compound & symmetry & system & method & remark & ¹⁷O A$_{iso}$ [MHz] & ¹⁷O axial hyperfine parameter b with A∥ = a + 2b [MHz] & ¹⁷O C$_{Q}$ [MHz] & EFG asymmetry (V$_{xx}$ − V$_{yy}$)/V$_{zz}$ & atomic spin population (Voronoi partitioning) [electrons] & atomic s spin population ρ$_{s}$ (PAW sphere) [electrons] \\
\hline
tetragonal SrTiO3 & I4/mcm & vacancy of Sr next to interstitial H, charge 0, spin 1/2, about C1 symmetry, nucleus: O with 2 Ti at 1.88 to 2.09 Å and 2 Sr at 2.67 to 2.68 Å, 2.66 Å from the atom with the most spin & HSE06 hybrid DFT & this charge is never the stable one; some of the distortion may be the host's own & -9.89 & -12.0 & -1.72 & 0.74 & 0.070 & 0.002 \\